Calculated properties

GGA-PBE run on BiAlO3 in R3m, under an applied pressure of 2.5 GPa finished: electron band mass = 0.27 m_0